Computed values

At the GGA-PBEsol level, In2CoIr in P4/mmm, tetragonal shows a volume of 15.6 Å³ per atom.